{"formula": "bare monoclinic HfO2(001)", "case": "surface Hf atom (bonded to 6 O, and to Cl of the adsorbate; 1.1 Å below the adsorbate-free surface's top heavy atom; one of 2 alike) beside intact adsorbed AlCl3, coverage 0.95 per nm²", "xc": "PBEsol ΔSCF on r2SCAN+rVV10 geometries", "remark": "its lab check passed, but had no case like this; the surface is metastable, as it has a lower form; at best metastable, as a reacted form is lower; less sure for a transition metal in a compound", "EB(Hf 4f7/2) − EB(substrate Hf 4f7/2) [eV]": 0.21}